Computed values

We ran DFT (PBEsol) on the (111) surface of Pt5InSi (space group P4/mmm) and found that its work function is 5.01 eV. We ran r2SCAN meta-GGA on the (10-11) surface of WC-type ZrSe (space group P-6m2) and found that its surface energy is 1.41 J/m2.